Simulation summary

According to r²SCAN+rVV10, Tl2LiAsI6 in R3, no. 146 has a Tl 6s orbital occupancy per atom of 2.0, a VBM-referenced center of mass of the occupied Tl 6s partial DOS of -4.13 eV, a Tl 6p orbital occupancy per atom of 0.9, an As 4s orbital occupancy per atom of 2.0, a VBM-referenced center of mass of the occupied As 4s partial DOS of -10.27 eV and an As 4p orbital occupancy per atom of 2.7.